{"formula": "uranium diboride", "sg": "P6/mmm", "xc": "PBEsol with Hubbard-I f levels", "calculated gap in the Hubbard-I limit, where it is zero or a 4f level sets it [eV]": 0.0}